DFT results

V2WMn2 (R-3m); PET-OMat-S (machine-learned potential); Hill shear modulus: 91.82 GPa; Young's modulus (Voigt–Reuss–Hill average): 238.5 GPa; stiffness matrix element C11: 316.2 GPa; stiffness matrix element C12: 131.4 GPa; stiffness matrix element C13: 142.3 GPa; stiffness matrix element C33: 311.9 GPa